Simulation summary

formula	case	functional	remark	result
α-cristobalite SiO2(101) with 4.9 single silanols per nm²	etch step (*O)2SiF2 + FNO(g) → (*O)SiF3 + *ONO (FNO breaking the Si-O back bond; once the site has reacted with 1 HF), 1.63 nm² cell	HSE06-D3(BJ)//r2SCAN+rVV10 with a ωB97M-V cluster correction	r2SCAN+rVV10 missed its lab check on barriers; a lower path may exist	energy barrier from the adsorbed reactants to the transition state 0.62 eV; E(TS) − E(separated reactants) 0.21 eV; back-reaction barrier 0.26 eV
(100) silicon with a 2×1 dimer reconstruction and every dimer atom singly H-terminated	etch step (*O)(*Si)(*SiH)SiH + HCl(g) → (*Si)(*SiH)SiHCl + *OH (HCl breaking the Si-O back bond; O inserted in one of its back bonds), in-plane cell area of 1.18 nm²	HSE06-D3(BJ)//r2SCAN+rVV10 with a ωB97M-V cluster correction	r2SCAN+rVV10 missed its lab check on barriers	energy barrier from the adsorbed reactants to the transition state 1.06 eV; E(TS) − E(separated reactants) 0.76 eV; back-reaction barrier 0.24 eV; overall energy barrier (largest rise from any state to a later one) 1.06 eV